Ra2MgO3 (Immm) by r2SCAN+rVV10 → magnetic moment 0.00 Bohr magnetons per atom
Hf3SiN (Cmcm) by r2SCAN meta-GGA → magnetic moment 0.00 Bohr magnetons per atom
Y5CuTe4 (I4/m) by HSE06 hybrid DFT → Λ50 at 300 K (phonon BTE, HSE06) 24.6 nm, four-phonon scattering fraction for heat-carrying phonons at 300 K (BTE, HSE06) 14.1 %
Hg2Ge2AsP3 (C2), temperature: 300, mass of: Hg, mass: 112.4 by Boltzmann equation in r2SCAN, with Hg's mass set to 112.4 (remark: without scattering by electrons) → Tr(κph)/3 at T = 300 K from the phonon Boltzmann equation at the r2SCAN level, with one atomic species assigned a different mass 2.93 W/(m K), r2SCAN Boltzmann-transport lattice thermal conductivity κl along the best-conducting direction at 300 K after mass substitution on one element 3.11 W/(m K), lattice thermal conductivity along the least conductive direction at 300 K (BTE, r2SCAN, one element's atomic mass modified) 2.82 W/(m K), κL,max/κL,min at 300 K (r²SCAN, BTE, mass of one element modified) 1.10, orientationally averaged lattice thermal conductivity κl at 300 K with monoisotopic elements and mass substitution on one species (Peierls–Boltzmann equation, r2SCAN) 2.95 W/(m K), κph,a (300 K, r2SCAN BTE, modified mass for one atomic species) 2.93 W/(m K)
natroxalate (sodium ethanedioate), (11-1) slab by r2SCAN+rVV10 → E_vac − E_VBM 6.14 eV
LiSb4Se7 (P-3m1) by Meep, on r2SCAN+rVV10 → 248 nm extinction ratio as a wire-grid polarizer 23.1 dB, optical transmission through the wire-grid polarizer (WGP) at 248 nm 54 %
AlTa2O6 (P21/c) by r2SCAN meta-GGA → average volume per atom 10.7 Å³/atom
SmMnSi (P4/nmm) by r2SCAN+rVV10 → heat of formation -0.63 eV per atom
LuAl3C3(10-11) (P63/mmc) by r2SCAN meta-GGA (remark: may be polar) → γ_surf 2.22 J/m²
YHf2N2 (Immm) by the Boltzmann equation for a metal (on r2SCAN's electron-phonon coupling, with PBEsol's spin-orbit correction) → conduction-electron mean free path at 300 K calculated with r2SCAN plus any correction for spin-orbit interaction 5.3 nm, r2SCAN electron-phonon resistivity at 300 K, SOC-corrected where applicable 34.08 μΩ·cm, r2SCAN square-wire resistivity ρ (w = 8 nm, T = 300 K, any SOC correction included) 36.1 μΩ·cm, r2SCAN Drude scattering time τ of electrons at 300 K, including any SOC correction 8.6 fs, electrical resistivity anisotropy ratio (max/min) 1.91, ρph(300 K) along the most conductive axis 24.91 μΩ·cm
VMoB2 (Amm2), spin-orbit: if heavy by isotropic Eliashberg theory in r2SCAN → Tc from the isotropic Eliashberg equations using r2SCAN with any SOC correction applied 1.2 K
Ti2Se (Pnnm) by r2SCAN+rVV10 → magnetic moment 0.00 Bohr magnetons per atom
Al2AsP(100) (P-4m2) by r2SCAN meta-GGA → γ_surf 0.94 J/m²
GdSnTe (P4/nmm) by Meep, on r2SCAN → 193 nm extinction ratio as a wire-grid polarizer 17.4 dB, optical transmission through the wire-grid polarizer (WGP) at 193 nm 30 %
ZrSnO4 (Cmmm) by Boltzmann equation in r2SCAN → fraction of the phonon thermal conductivity carried by interband tunneling at 300 K (r2SCAN BTE) 1.23 %, ratio of maximum to minimum directional lattice thermal conductivity at 300 K from the Boltzmann transport equation with the r2SCAN functional 1.62, lowest directional κL at 300 K (r2SCAN, phonon BTE) 24.24 W/(m K), average frequency-normalised phonon linewidth at 300 K (Boltzmann transport, r2SCAN) 1.27 %, κl,avg at T = 300 K (r²SCAN) 29.8 W/(m K)
AgAlSiSe4 (I-4), temperature: 300, mass of: Ag, mass: 63.5 by Boltzmann equation in r2SCAN+rVV10, with Ag's mass set to 63.5 → Tr(κph)/3 at T = 300 K from the phonon Boltzmann equation at the r2SCAN level, with one atomic species assigned a different mass 2.25 W/(m K), r2SCAN Boltzmann-transport lattice thermal conductivity κl along the best-conducting direction at 300 K after mass substitution on one element 2.34 W/(m K), lattice thermal conductivity along the least conductive direction at 300 K (BTE, r2SCAN, one element's atomic mass modified) 2.20 W/(m K), κL,max/κL,min at 300 K (r²SCAN, BTE, mass of one element modified) 1.07, orientationally averaged lattice thermal conductivity κl at 300 K with monoisotopic elements and mass substitution on one species (Peierls–Boltzmann equation, r2SCAN) 2.27 W/(m K), mean phonon Γ/ω at 300 K (r2SCAN BTE, atomic mass of one species altered) 2.18 %
Ce6HoO12 (R-3), (21-31) surface by r2SCAN meta-GGA → work function Φ 3.35 eV
FeSiB (Cmcm) by r2SCAN meta-GGA → highest magnetic moment on any atom 2.49 μ_B, saturation magnetization 0.97 T, absolute DOS spin polarization at EF 29 %, lowest energy among non-FM spin configurations, referenced to FM 85 meV per magnetic atom
zinc carbazate (ZnC2O4N4H6) (Pc) by r2SCAN+rVV10 → calculated band-gap energy 5.53 eV
PN2H (P212121) by AMSET without the carriers' screening of phonons (r2SCAN's bands fitted to HSE06's, with spin-orbit coupling) → fraction of hole scattering due to polar phonons in the pure crystal at 600 K 97 %, AMSET p-type PF_best/PF_worst at 600 K and the optimal doping for the best axis 1.8, AMSET best-axis power factor S²σ at optimal hole doping at 600 K 2.9 μW/(cm K²), σ (p = 10¹⁹ cm⁻³, 600 K, AMSET) 8 S/cm, hole mobility at p = 10¹⁹ cm⁻³ and 600 K (AMSET) 5 cm² V⁻¹ s⁻¹
ZrW7 (P4/mmm) by r2SCAN meta-GGA → compression modulus 278 GPa
Pd3C(11-26) (R-3c) by r2SCAN meta-GGA → work function Φ 4.73 eV
Fe6Ti4O15 (P-1) by r2SCAN+U → compression modulus 191 GPa
Zn3InAlO6 (R3m) by r2SCAN meta-GGA → shear modulus of elasticity 57 GPa, Young modulus 153 GPa